Simulation summary

[PBEsol ΔSCF on r2SCAN+rVV10 geometries] bare wurtzite ZnO(10-10) surface, surface Zn atom (bonded to 2 O, and to 2 F of the adsorbate; level with the adsorbate-free surface's top heavy atom) beside the adsorbed product of the step WF5* → WF4* + F* (earlier: WF6 dissociates at its bond to F), coverage 0.75 × 10¹⁴ cm⁻² (remark: its lab check passed, but had no case like this; its calibration, in a metal, may not carry over; the product may have lower forms): core-level Zn 2p3/2 binding energy (from the vacuum level of the adsorbate-free surface, calibrated to one measured line) = 1026.83 eV